Simulation summary

## a-SiO2 surface at a coverage of 4.1 OH/nm², band of the Hf-N stretch of N bonded to two C and Hf (mixed with the rock of CH3 bonded to N; the 2nd highest in wavenumber of 3 such; one mode per cell) at the reacting site after the step O-H* + Hf(NEtMe)4 → O-Hf(NEtMe)3* + HNEtMe, slab model with a cell area of 1.5 nm²
r2SCAN+rVV10 results
remark: one small patch, and a learned potential made the glass; the product may have lower forms
mean length of the stretching bonds: 2.017 Å
Cartesian force constant between the bond's two atoms (along the bond): 19.2 eV/Å²
share of the named motion in the band: 39 %

## unpassivated Si(100) reconstructed into asymmetric dimers with p(2×2) periodicity, band of the antisymmetric Si-C stretch of CH3 bonded to Si (mixed with the rock of CH3 bonded to Si; one mode per cell) at the reacting site after the step SiMe3(NMe2) → SiMe3* + NMe2*, slab model with a cell area of 1.2 nm²
rev-vdW-DF2 results
remark: the product may have lower forms
mean length of the stretching bonds: 1.887 Å